First-principles data

[ωB97M-V/SMD//B3LYP-D4] intermediate in the aqueous cleavage of the Hf-N bond of HfF3-NHHf(OH)3 (a cluster model of the oxidised surface of a nitride of Hf) by HF with H3O⁺, 3 further explicit waters, etchant at 1 mol/L, its parts already together, a path on which the metal first binds the new group; at this point: with the bond whole and a new group other than water on the metal: Wiberg bond index (WBI) for the Hf-N bond to the departing group = 0.42, IAO charge on the central Hf atom = 1.89 e, IAO atomic charge on the departing N atom = -0.98 e, Wiberg bond order (WBO) of the new hafnium–oxygen bond = 0.36